| formula | case | functional | remark | result |
|---|---|---|---|---|
| zinc blende Ga₀.₇₅Sc₀.₂₅N doped with 4.17% In on the cation sites | fully relaxed, single Ga₃₄Sc₁₂In₂N₄₈ SQS | r2SCAN+rVV10 | - | volume per cation 24.39 Å³ |
| Pca2_1 Hf₀.₅Zr₀.₅O₂:Si with 3.12% Si on the cation sublattice and 1.56% uncompensated O vacancies on the O sublattice | fully relaxed, single Zr₁₆Hf₁₅SiO₆₃ SQS | r2SCAN+rVV10 | - | volume per cation 33.51 Å³; mean anion polar displacement (fluorite reference) 0.268 angstrom |
| polar o-HfO₂ co-doped with cation-site Ta (3.12%) and anion-site N (1.56%) | stress-free, single Hf₃₁TaO₆₃N special quasirandom structure, lowest-barrier path found without constraints for polarization reversal in 32 formula units | r2SCAN+rVV10 | - | volume per cation site (TS) 32.79 Å³; theoretical band gap E_g (at the transition state) 4.13 eV |
| wz-AlN:Ca,Si with 4.17% Ca and 4.17% Si as percentages of all cation sites | fully relaxed, single Al₄₄Ca₂Si₂N₄₈ SQS | r2SCAN+rVV10 | - | volume per cation 21.11 Å³; ratio of the c to the a lattice parameter 1.601; mean internal coordinate u 0.3818 |
| gallium-doped wurtzite Al₀.₇₅Sc₀.₂₅N (16.7% of cation sites) | film orientation (0001), biaxial strain -2%, one Al₂₈Sc₁₂Ga₈N₄₈ SQS, switching path: uniform, via layered hexagonal | r2SCAN+rVV10 | - | volume per cation site (TS) 20.33 Å³; saddle-point c/a ratio 1.484; theoretical band gap E_g (at the transition state) 2.38 eV |
| polar orthorhombic (Pca21) ZrO2 with Ce on 12.5% of the cation sites, with the dopants filling adjacent cation planes in turn, normal to the polar phase's a axis | stress-free, Zr28Ce4O64 cell, uniform polarization reversal with the polar and spacer layers swapping roles | r2SCAN+rVV10 | - | volume per cation site (TS) 34.84 Å³; theoretical band gap E_g (at the transition state) 2.48 eV |
| layered hexagonal (held flat) Al0.75Sc0.25N with Hf on 12.5% of the cation sites and compensating vacancies on 4.17% of the cation sites | stress-free, one quasi-random Al28Sc12Hf6N48 cell | r2SCAN+rVV10 | - | volume per cation 22.44 Å³; ratio of the c to the a lattice parameter 1.259 |
| rs-Al₀.₆₇Sc₀.₃₃N with 2.08 cation% Y | fully relaxed, single Al₃₁Sc₁₆YN₄₈ SQS | r2SCAN+rVV10 | - | volume per cation 19.00 Å³ |
| wz-GaN:Mg,Hf with 16.7% Mg and 16.7% Hf as percentages of all cation sites | stress-free, single Ga₃₂Mg₈Hf₈N₄₈ special quasirandom structure, lowest-barrier path found without constraints for polarization reversal in 48 formula units | r2SCAN+rVV10 | - | volume per cation site (TS) 24.70 Å³; saddle-point c/a ratio 1.596; theoretical band gap E_g (at the transition state) 2.09 eV |
| beryllium-doped wurtzite ZnO (25% of cation sites) | (0001) film, +3% biaxial strain, one Zn₃₆Be₁₂O₄₈ SQS | r2SCAN+rVV10 | - | volume per cation 21.18 Å³; ratio of the c to the a lattice parameter 1.519; mean internal coordinate u 0.3935; average in-plane stress (positive = tensile, negative = compressive) 7.3 GPa |
| cation-deficient rocksalt Al₀.₇₅Sc₀.₂₅N with 18.8% Ti and 6.25% compensating vacancies on the cation sublattice | fully relaxed, single Al₂₄Sc₁₂Ti₉N₄₈ SQS | r2SCAN+rVV10 | - | volume per cation 18.70 Å³ |
| polar orthorhombic (Pca21) ZrO2 with Cd on 9.38% of the cation sites and compensating vacancies on 4.69% of the O sites | stress-free, one quasi-random Zr29Cd3O61 cell | r2SCAN+rVV10 | the polar phase is strongly distorted | volume per cation 34.22 Å³; mean anion polar displacement (fluorite reference) 0.209 angstrom |